Simulation summary

Y5GaAl4 (space group P4/mmm) by r2SCAN → field gradient Vzz (Ga) 0.23 ×10²¹ V/m², field gradient's asymmetry (Ga) 0.00, quadrupole coupling size (Ga) 0.950 MHz, highest NQR line (Ga) 0.475 MHz
Mg$_6$In$_{12}$Sn (space group R$\bar{3}$m, no. 166) by r2SCAN → field gradient Vzz (Mg) -0.64 ×10²¹ V/m², field gradient's asymmetry (Mg) 0.19, quadrupole coupling size (Mg) 3.10 MHz, highest NQR line (Mg) 0.923 MHz, field gradient Vzz (Sn) -11.7 ×10²¹ V/m², field gradient's asymmetry (Sn) 0.00